First-principles data

r²SCAN gives SrCu2Ga3 (P6/mmm, no. 191) (in the unit cell of SrPd2Ga3) a resistivity times mean free path, ρλ (along c) of 13.02 10⁻¹⁶ Ω m².

r2SCAN+D4 gives Mg2Cd3Te5 (I-4m2) (+2.4% uniaxial strain along [100]) (remark: without LO-TO splitting) a highest zone-center phonon frequency of 275 cm⁻¹.

PBEsol gives TaRuAs (F-43m) a volume of 17.2 Å³ per atom.

r²SCAN gives RuAl2 (Fddd) (-0.5% biaxial strain in the (100) plane) a lowest optical phonon at the zone centre (negative if imaginary) of 132.0 cm⁻¹.

LDA gives Ca2HgI4 (R-3m) a lowest optical phonon at the zone centre (negative if imaginary) of 22.18 cm⁻¹.

r²SCAN gives CaAu2As2 (I4/mmm, no. 139) a density of 9.165 g/cm³, a mean distance to the nearest neighbour of 2.753 Å, a lattice constant a of 4.216 Å, a lattice constant c of 11.90 Å and a mean distance from the Au site to its 8 nearest neighbours of 2.844 Å.

PBEsol gives CdBr3 (C2, no. 5) (remark: without LO-TO splitting) a highest zone-center phonon frequency of 202 cm⁻¹.

r²SCAN predicts that CsKCd2As2 (C2/m, no. 12) has a volume of 32.5 Å³ per atom.